First-principles data

[r2SCAN+rVV10] hydroxylated m-HfO2(-111) (2.3 terminal OH nm⁻², 2.3 bridging OH nm⁻²), reaction O-H* + ZnCl2 → O-ZnCl* + HCl (first ligand exchange), cell area 1.31 nm² (remark: charges from the smooth valence density): net charge on the reacting O atom from Bader analysis of the transition state = -1.20 e, net charge on the reacting H atom from Bader analysis of the transition state = 0.40 e, net charge on the reacting Zn atom from Bader analysis of the transition state = 1.21 e, net charge on the reacting Cl atom from Bader analysis of the transition state = -0.38 e
[r2SCAN+rVV10] a-SiO2 with 4.1 F atoms/nm², etch step (*O)SiF3 + *Si-F → *O-*Si + SiF4(g), where the two that stay were already bonded before the step (SiF4 leaving, with a neighbour's F; once the site has reacted with 1 HF), Si center with bond distances of 1.56, 1.57 and 1.57 Å to F and 1.61 Å to O before reaction, 1.61 Å bond cleaved, 1.45 nm² simulation cell (remark: one patch of a glass that a learned potential made; one site of one small amorphous model; the saddle covers only part of the step; the saddle may be that of another motion; the surface is metastable, as it has a lower form; charges from the smooth valence density): AIM atomic charge of the reacting O at the TS geometry = -1.49 e, AIM atomic charge of the reacting F at the TS geometry = -0.86 e